When Fe substituting for Si in chalcopyrite ZnSiP2 (space group I-42d) (1 in 8) is calculated with DFT (r2SCAN), the energy of substitution is 2.01 eV.
When Br substituting for F (site 2 of 2) in Sr2ZnTe2F2 (space group P-4m2) (1 in 8) is calculated with hybrid DFT (HSE06), the calculated maximum gap around the Fermi energy is 2.543 eV and the calculated energy separation between the highest filled and lowest empty states is 2.543 eV.
We ran r²SCAN+rVV10 on a freestanding sheet of PbCdBr$_2$I$_2$ (space group C2/m) (1 layer) (remark: doubtful: it includes the strain energy of another functional's geometry) and found that its formation enthalpy is -1.04 eV/atom.
When Ag$_3$Cu$_3$Pt (space group Cmcm) is calculated with EAM (force field), the Hill-averaged shear modulus G$_H$ is 35.15 GPa, the E$_{Hill}$ is 94.91 GPa, the ω$_{max}$(Γ) of the simulation cell is 242.6 cm^-1, the mixing energy relative to Ag$_3$Cu$_4$ and Ag$_3$Pt$_4$ in the I4/mmm structure is 16.09 meV per atom, the Hill-averaged Poisson ratio is 0.350 and the longitudinal sound speed in the polycrystalline material is 3.605 km s⁻¹.
We ran DFT (r2SCAN) on the In$_\text{Zn}$ defect in kesterite-type Cu$_2$ZnGeTe$_4$ (1 in 4) and found that its lattice parameter a is 6.080 angstrom, its unit-cell edge length c is 12.05 angstrom, its average of the 4 shortest interatomic distances from the doping site is 2.805 angstrom and its ΔV/V (per-atom volumes) is 2.435 %.
We ran hybrid DFT (HSE06) on NaGeP (space group P63mc) and found that its calculated VBM–CBM gap is 1.17 eV.
When Sc$_2$PBi (space group R-3m) is calculated with PET-OMAD-S (machine-learned potential), the Hill-averaged shear modulus G$_H$ is 27.25 GPa, the E$_{Hill}$ is 73.18 GPa, the elastic constant C$_{11}$ is 107.7 GPa, the elastic constant C$_{12}$ is 49.20 GPa, the elastic constant C$_{13}$ is 72.32 GPa and the elastic constant C$_{33}$ is 99.12 GPa.
We ran MACE-MPA-0 (machine-learned potential) on CuCdHgAlSe$_4$ (space group I-4) and found that its atomic volume is 26.1 A^3/atom.
We ran DFT-PBEsol on the neutral Ta$_\text{i}$ defect in YTaGe (space group I4/mmm) (30-atom cell) and found that its electronic density of states near the Fermi level (within about 0.4 eV) is 0.703 states/eV per atom.
When a (11-20) slab of ordered In$_{0.75}$Ga$_{0.25}$N (space group R-3m) (4.8 Å film) is calculated with vdW-DF2 (remark: doubtful: it includes the strain energy of another functional's geometry), the specific surface energy is 1.04 J m⁻².
We ran hybrid DFT (HSE06) on the Pb$_\text{Ge}$ defect (next to 4 Co) in Sr$_2$RuCo$_3$Ge$_4$ (space group C222) (1 in 12) (remark: doubtful: it includes the strain energy of another functional's geometry) and found that its energy of substitution is 1.33 eV.
We ran BEEF-vdW on the neutral V$_\text{As}$ defect (site 5 of 7) in In$_3$GaAl$_3$As$_7$ (space group Imm2) (28-atom cell) and found that its calculated energy separation between the highest filled and lowest empty states is 0.000 eV.